crystal; symmetry; functional; remark; ΔEf [eV/atom]; experiment
CrFeB2; Cmcm; DFT-PBEsol; -; -0.43; -
chromium diarsenide; Pa-3; DFT-PBEsol; -; 0.11; -
Ti3Mo5; Pbam; PET-MAD-S 1.6 (machine-learned potential); -; -0.07; -
Hf2Al2C3; C2/m; DFT-PBEsol; -; -0.42; -
Ti3Ru2Fe; P4/mmm; MACE-MPA-0 (machine-learned potential); -; -0.63; -
CaTiP2O8; C2/m; DFT-r2SCAN; -; -2.97; -
LiSeAsO; Cm; DFT (LDA); doubtful: it includes the strain energy of another functional's geometry; -1.04; -
tungsten diselenide; P2_1/m; r2SCAN+D3(BJ); -; -0.51; WSe2 (P63/mmc): formation enthalpy -190.2 kJ/mol (298.15 K, third-law evaluation of vapour pressures at 1173-1423 K, uncertainty 10 kJ/mol, Knudsen effusion)